Simulation summary

DFT-PBE gives Cu2InAlO4 (P-3m1) (remark: doubtful) an elastic stiffness coefficient c12 of 91.61 GPa and a harmonic mean of the directional hole effective masses of 3.432 m₀.
PET-OMat-S (machine-learned potential) predicts that TiLi2Al (Fm-3m, no. 225) (remark: without LO-TO splitting) has a maximum zone-center phonon frequency (no LO-TO splitting) of 454 cm⁻¹.
PET-OMat-S (machine-learned potential) gives TaSi5C6 (P3m1, no. 156) a GH of 129.4 GPa, an E_VRH of 319.9 GPa, an elastic stiffness coefficient c11 of 415.7 GPa, an elastic stiffness coefficient c12 of 94.83 GPa, an elastic stiffness coefficient c13 of 84.99 GPa and an elastic stiffness coefficient c33 of 455.6 GPa.
TPSS gives ordered Ta0.2Nb0.8N (R-3m, no. 166) (under 12 GPa) a theoretical Eg of 0.0 eV.
DFT (LDA) gives La2AlRuS6 (P4/mmm) a D(E) averaged from about 0.2 eV below to about 0.2 eV above EF of 0.486 states/eV per atom and a spin polarization near EF of -12.32 %.
DFT-PBEsol gives H2CdGeO4 (Pm) a first-shell Cd bond distance (max.) of 2.797 angstrom.
DFT (LDA) gives Cs2HgF4 (I4/mmm) (+1.5% biaxial strain in the (001) plane) a theoretical min. direct gap of 3.483 eV.
rVV10 gives NbWTe4 (P-6m2, no. 187) a D(E) averaged from about 0.2 eV below to about 0.2 eV above EF of 0.581 states/eV per atom, a GH of 23.40 GPa, an E_VRH of 58.54 GPa, an elastic stiffness coefficient c11 of 102.9 GPa, an elastic stiffness coefficient c12 of 31.35 GPa and an elastic stiffness coefficient c13 of 16.70 GPa.
DFT-PBE gives RuCoSnAl (P4mm, no. 99) (under biaxial strain of +2% in the (001) plane, other dimensions fixed) a D(E) averaged from about 0.2 eV below to about 0.2 eV above EF of 0.366 states/eV per atom, a spin polarization near EF of 7.23 %, a maximum local spin moment of 0.560 μ_B, a strain energy of 12.95 meV per atom and a mean in-plane stress σ∥ (positive = tensile) of 6.928 GPa.
DFT-r2SCAN predicts that Pb3HgSTe3 (P3m1) (remark: doubtful: it includes the strain energy of another functional's geometry) has an enthalpy of formation of -0.3 eV atom⁻¹.
GW (G0W0@PBE) gives cubic GeTe (Fm-3m) a theoretical min. direct gap of 0.550 eV.
DFT-PBEsol predicts that BaHfSb2 (I4/mmm, no. 139) has a D(E) averaged from about 0.2 eV below to about 0.2 eV above EF of 0.830 states/eV per atom.
LAK predicts that In6N5P (P3m1, no. 156) (+1.6% (0001) biaxial strain) has a D(E) averaged from about 0.4 eV below to about 0.4 eV above EF of 0.049 states/eV per atom.
DFT-PBEsol gives Nb2O5 (Pmmn, no. 59) (under biaxial strain of -3% in the (010) plane, other dimensions fixed) a strain energy of 33.86 meV per atom and a mean in-plane stress σ∥ (positive = tensile) of -13.86 GPa.
PET-MAD-S 1.6 (machine-learned potential) gives ZnI2O6 (P21, no. 4) (-0.75% (001) biaxial strain) an atomic volume of 14 Å³/atom.
DFT-r2SCAN predicts that PbHgSeTe (P3m1, no. 156) has a theoretical min. direct gap of 0.582 eV.